Calculated properties

* hydroxylated α-Al₂O₃(0001) termination with 15.3 μ-OH/nm², Al atom (bonded to 3 C, and to O of the surface) of intact adsorbed Al2Me6, coverage 0.73 per nm²: HSE06 ΔSCF on r²SCAN+rVV10 geometries (remark: its lab check passed, but had no case like this; partly dissociated, with a bond stretched by over 18%) Al 2p3/2 BE shift from the substrate signal -0.31 eV
* AlN(0001) with a 3:4 ratio of adsorbed F to top-layer Al, surface Al atom (bonded to 3 N and F; 1.8 Å below the adsorbate-free surface's top heavy atom; one of 2 alike) beside intact adsorbed MeOH, coverage 1.00 per nm²: r²SCAN ΔSCF on r²SCAN+rVV10 geometries (remark: its lab check passed, but had no case like this; the slab has an unscreened polarization field; the slab's own field lowers the top's lines by roughly 0.55 eV against the substrate's; a bond of the surface opens) Al 2p3/2 BE shift from the substrate signal 1.01 eV, initial-state contribution to the substrate-referenced aluminum 2p3/2 binding-energy shift 0.73 eV